DFT results

* Ge₂NSc₂V₂ (space group I4/mmm): DFT-r2SCAN volume 15.8 Å³/atom
* Sc6Bi5Sb (space group C2/m): r²SCAN+rVV10 volume 26.5 Å³/atom